DFT results

## hexagonal GaN, Sc_Ga–Fe_Ga, charge 0, spin 5/2, about C1 symmetry, nucleus: Ga with 4 N at 1.93 to 1.96 Å, 3.24 Å from the atom with the most spin
DD-PBE0 on HSE06 geometries results
⁶⁹Ga quadrupole coupling constant: 4.49 MHz
integrated spin magnetization in the atom's Voronoi volume: 0.011 electrons

## beta-Ga2O3 [C2/m], F on O's site next to Ti on Ga's site, charge +1, spin 1/2, on the O site with 3 Ga at a mean 1.91 Å and the Ga site with 6 O at a mean 2.00 Å, about C1 symmetry, nucleus: Ga with 4 O at 1.83 to 1.88 Å, 3.45 Å from the atom with the most spin
DFT-HSE06 results
⁶⁹Ga quadrupole coupling constant: 18.8 MHz
quadrupole asymmetry parameter: 0.50
integrated spin magnetization in the atom's Voronoi volume: 0.002 electrons
net s-electron spin within the atom's projector augmented-wave sphere: 0.001 electrons
p-orbital spin population in the atom's PAW sphere: 0.001 electrons

## InGaZnO4 [P2/m], Mg_Zn–Li_Zn, Ga and Zn ordered in rows, charge +1, spin 1, about Cs symmetry, nucleus: Ga with 4 O at 1.84 to 1.87 Å, 2.67 Å from the atom with the most spin, mean of 2 alike
DD-PBE0 on HSE06 geometries results
⁶⁹Ga quadrupole coupling constant: 10.6 MHz
integrated spin magnetization in the atom's Voronoi volume: -0.004 electrons